{"compound": "SiF₃-H + CH3CO3H reaction (Si–H oxidation, aqueous)", "system": "extra explicit H2O: 3, etchant: 1 mol/L, reaction type: multistep oxidation", "method": "LC-ωPBE-D3(BJ)/SMD//B3LYP-D4", "remark": "this method missed its lab check", "Gibbs energy of the reactant complex relative to the separated reactants (25 °C) [kJ/mol]": 32.0, "Gibbs energy of the first transition state relative to the separated reactants (Si-O forms and H transfer, 25 °C) [kJ/mol]": 30.3, "Gibbs energy of the intermediate relative to the separated reactants (adduct, 25 °C) [kJ/mol]": 18.9, "Gibbs energy of the second transition state relative to the separated reactants (H-O forms, Si-H breaks, O-O breaks and H transfer, 25 °C) [kJ/mol]": 91.8, "Gibbs energy of the product complex relative to the separated reactants (25 °C) [kJ/mol]": -440.8}
{"compound": "reaction Ru(PhEt)(chd)* → Ru(PhEt)* + chd* on Ru(0001)", "system": "PhEt: ethylbenzene, chd: 1,3-cyclohexadiene", "method": "RPBE//rev-vdW-DF2", "remark": "the path may rise further; only an estimate, as no saddle converged", "energy of the transition state relative to the gas-phase reactant [eV]": 2.09}
{"compound": "amorphous indium gallium zinc oxide with an atomic ratio of In:Ga:Zn = 2:1:1", "system": "In atom (bonded to 5 O; 3.95 Å from the defect) at interstitial H (charge -1; as H on metal; nearest metals Zn at 1.6 Å, In at 2.0 Å, In at 2.4 Å, Zn at 2.8 Å and Ga at 3.7 Å)", "method": "LAK on r2SCAN geometries", "remark": "such values missed their lab check, which had only other elements; a learned potential made the glass; usually not the lowest form at this charge; includes a lasting rearrangement of the glass; the sign means little, as η is near 1", "quadrupole coupling C_Q of ¹¹⁵In [MHz]": 163}
{"compound": "F + Na system (two neutral atoms in free space)", "system": "lowest electronic state obtained, classical binary collision, repulsive part of the potential only, energy in the centre-of-mass frame", "method": "scalar-relativistic ωB97M-V", "remark": "not checked against measurements", "momentum-transfer cross section (at 100 eV) [Å²]": 1.89, "momentum-transfer cross section (at 300 eV) [Å²]": 0.931, "momentum-transfer cross section (at 1000 eV) [Å²]": 0.407, "momentum-transfer cross section (at 3000 eV) [Å²]": 0.156}
{"compound": "clean Mo(110)", "system": "reaction MoF6 → MoF5* + F* (dissociative adsorption), 1.12 nm² simulation cell", "method": "rev-vdW-DF2//r2SCAN+rVV10", "remark": "not checked against measurements; a structure isn't fully relaxed; other bonds change too", "reaction energy (from the separated reactants to the product) [eV]": -4.87}
{"compound": "amorphous In-Ga-Zn oxide (In:Ga:Zn = 10:1:1)", "system": "Zn atom (bonded to 4 O; 2.93 Å from the defect) at interstitial H (charge -1; as a hydroxyl; nearest metals In at 2.5 Å, In at 2.8 Å, In at 2.8 Å, Ga at 2.8 Å and Zn at 2.9 Å)", "method": "HSE06 on r2SCAN geometries", "remark": "such values missed their lab check; a learned potential made the glass; it may ionize in a larger cell; metals trap two of the electrons, and in HSE06 such forms are almost never as stable as charge +1; includes a lasting rearrangement of the glass", "quadrupole coupling C_Q of ⁶⁷Zn [MHz]": -17.7}
{"compound": "elemental silicon", "system": "Feᵢ-Hᵢ complex, total spin moment of 3 μB in the +2 charge state and 2 μB in the +1 charge state, with a metastable structure in the +2 charge state", "method": "r2SCAN", "remark": "one charge would lose its carrier to a band; from an extrapolated curve; such barriers missed their lab check, and real ones can be far lower", "Marcus capture barrier (hole capture at charge +1) [eV]": 0.56}
{"compound": "the aqueous cleavage of the In-O bond of [In(OH)3-OSi(OH)3]⁻ (a cluster model of a silicate of In) by HF", "system": "3 further explicit waters, etchant at 1 mol/L, a path on which the metal first binds the new group", "method": "r2SCAN-D4/SMD//B3LYP-D4", "remark": "this method missed its lab check; the metal has fewer neighbors than in many solids, so may react far more easily than its film; the metal may hold too few waters; ωB97M-V's barriers on metals are below measured ones; forms with a further bridge, which can be much lower, were left out", "Gibbs energy barrier at 25 °C (largest rise from the reactants or any minimum reached first) [kJ/mol]": 33.5, "log10 of the Eyring rate per bond in s⁻¹ (25 °C, 1 mol/L of etchant)": 6.9}
{"compound": "zinc monoselenide", "space_group": "F4̄3m", "system": "intrinsic stacking fault (ISF) on (111), ε⊥ = +3% (tension positive), energies as enthalpies at the resulting constant normal stress, period 47 Å", "method": "HSE06 on r2SCAN geometries", "remark": "not checked against measurements", "calculated band gap without the fault [eV]": 2.215}
{"compound": "N₂* → 2 N* on NH-precovered Rh(111) (7.9 NH/nm²)", "system": "periodic surface cell of 1.01 square nanometres", "method": "harmonic transition-state theory on rev-vdW-DF2", "remark": "this method missed its lab check on clean surfaces' barriers; the layer rearranges into a higher form than its reference, and a lower one may exist", "log10 of the forward rate constant in s⁻¹ (200 °C)": -24.1, "log10 of the forward rate constant in s⁻¹ (300 °C)": -17.8, "log10 of the forward rate constant in s⁻¹ (400 °C)": -13.4, "log10 of the backward rate constant in s⁻¹ (300 °C, per site at unit coverages)": -1.9, "log10 of the reaction probability per collision from the gas (300 °C, if the layer doesn't block it)": -31.4}
{"compound": "AbA BcB AbA BcB polytype of 4-layer WS₂", "system": "sites labeled bottom to top, uppercase for anions and lowercase for cations", "method": "LDA", "remark": "not checked against measurements", "mean electrostatic potential at layer 2's atoms minus layer 1's (from the bottom) [mV]": -65.5, "mean electrostatic potential at layer 3's atoms minus layer 2's (from the bottom) [mV]": 77.0, "mean electrostatic potential at layer 4's atoms minus layer 3's (from the bottom) [mV]": -90.5}
{"compound": "β-Si3N4(0001) with 6.0 NH2 and 6.0 NH per nm²", "system": "recoil ejection of NH from the surface, kick along the outward normal to the group NH as a whole, which has 2 N-Si bonds to the surface and whose N lies 2.35 Å below the highest atom, 1.50 nm² cell at 0 K", "method": "r2SCAN", "mean length of its N-Si bonds to the surface (before the kick) [Å]": 1.71, "N-H bond length within the group (before the kick) [Å]": 1.02, "total Bader charge of the group (before the kick) [e]": -1.54, "Bader charge of the kicked N (before the kick) [e]": -2.00, "mean Bader charge of the Si bonded to it (before the kick) [e]": 3.08}
{"compound": "hydroxylated hexagonal La₂O₃(0001) (10.0 OH/nm²)", "system": "C atom (in C2H5S; bonded to 2 H, C and S) of reacted EtSH (split into C2H5S (on La) and H (on O)), adsorbed at a surface density of 0.83 × 10¹⁴ per cm²", "method": "HSE06 ΔSCF on r2SCAN+rVV10 geometries", "remark": "not checked against measurements; one of several forms of this termination; the surface is metastable, as it has a lower form; other products may be lower; a little less sure, as it converged slowly", "core-level C 1s binding-energy shift (relative to C bonded to 2 H, C and S in gaseous EtSH) [eV]": -2.46}
{"compound": "LuRh₃B₂", "space_group": "P6/mmm", "system": "at the r2SCAN equilibrium geometry", "method": "HSE06", "ballistic conductance per area (across the (0001) plane) [×10¹⁵ S/m²]": 0.981, "ballistic conductance per area (across the (10-10) plane) [×10¹⁵ S/m²]": 0.317, "ballistic conductance per area (across the (11-20) plane) [×10¹⁵ S/m²]": 0.321, "ballistic conductance per area (across the (10-11) plane) [×10¹⁵ S/m²]": 0.839}
{"compound": "the reaction SiHN(C(CH3)(NCH3))(CH3)* → Me-amd* + SiH* on Si-terminated MnP-type RhSi(011) (axes b < a < c)", "system": "Me-amd: N,N'-dimethylacetamidinate", "method": "optB88-vdW//rev-vdW-DF2", "remark": "the same calculation in rev-vdW-DF2 missed its lab check; the saddle has no imaginary mode on a rigid slab", "activation barrier from the adsorbed reactant [eV]": 0.78}
{"compound": "HI adsorbed on bare cubic TaN(100), distorted", "system": "coverage 0.65 per nm², reacted: split into I (on Ta) and H (on Ta), 1 I-H bond opened", "method": "RPBE", "remark": "the same calculation in r2SCAN+rVV10 missed its lab check; the thin slab distorts; the surface is metastable, as it has a lower form; other products may be lower", "reactive adsorption energy from the gas (negative if exothermic) [eV]": -2.14}